4H-SiC, $\mathrm{F_{C}}$-$\mathrm{F_{i}}$ complex, lowest-energy structure taken separately for each charge by HSE06 hybrid DFT (remark: not checked against measurements) => relaxation volume (charge +1, Fermi level at the valence band top) 11.0 Å³, relaxation volume (charge +1, Fermi level at the conduction band bottom) 11.3 Å³, slope of the formation energy with tensile biaxial strain in the (001) plane (charge +1, Fermi level at the valence band top) -325 meV/%, slope of the formation energy with tensile strain under uniaxial stress along [100] (charge +1, Fermi level at the valence band top, minimum over orientations) -151 meV/%, slope of the formation energy with tensile strain under uniaxial stress along [100] (charge +1, Fermi level at the valence band top, maximum over orientations) -83 meV/%